alpha-quartz SiO2, Pb-for-Si substitution (Pb_Si), charge +1, spin 1/2, about C1 symmetry, nucleus: O with 1 Si at 1.70 Å and 1 Pb at 2.21 Å, with the most spin by HSE06 (remark: HSE06, which gave the structure, may spread the hole too far) => smallest-magnitude principal value of the ¹⁷O hyperfine tensor 76.4 MHz, principal component of A(¹⁷O) with the second-largest magnitude 81.8 MHz, oxygen-17 hyperfine interaction tensor eigenvalue farthest from zero -297 MHz, core contribution to the ¹⁷O Fermi contact term 107 MHz
electron-impact cracking of IrBr3 gas to IrBr2⁺ + Br + 2e⁻ by CCSD(T)//ωB97X-D3(BJ) (remark: not checked against measurements; a ground state's spin is unsure) => thermochemical threshold E_th(0 K) 11.67 eV
the gas-phase reaction CrBr → Cr + Br by PBE0-D3(BJ) => bond dissociation enthalpy (BDE) at 298 K 312.5 kJ/mol, entropy of reaction, ΔS_rxn (T = 298 K, P = 1 bar) 87 J/(mol K)
monoclinic HfO2 (P21/c), interstitial B, net spin 0 μB at charge +3 and 1 μB at charge +2, in a metastable form at charge +2 by HISS (remark: one charge is never the lowest (negative U); the host also self-traps holes; such values missed their lab check) => emission linewidth at 0 K for hole capture by the +2 charge state 0.55 eV